Simulation summary

- Ga vacancy with added 3 H near the interface of amorphous HfO2 on amorphous InGa3Zn2O8, at a depth of 3.0 Å in amorphous InGa3Zn2O8 from interface 1: r²SCAN (remark: one site in one model; includes a wider rearrangement of the stack; not checked against measurements) binding energy of 3 H atoms relative to separate interstitials 4.9 Å into amorphous InGa3Zn2O8 (positive if bound), Fermi level in the middle of the amorphous InGa3Zn2O8 band gap 0.32 eV, dissociation energy into 3 separate interstitial H atoms 4.9 Å into amorphous InGa3Zn2O8 (positive if bound), Fermi level at the conduction band minimum of amorphous InGa3Zn2O8 1.61 eV